We ran GLLB-SC on chalcopyrite-type zinc silicon phosphide (-2.4% biaxial (110) strain at constant perpendicular cell length) and found that its electron effective mass is 0.36 m_e. Measurements on unstrained ZnSiP2 (I-42d) find an electron mass of 0.11 m_e. When tetragonal Hf3VCo4 [P4/mmm] is calculated with PBEsol+SOC, the calculated band-gap energy is 0.00 eV.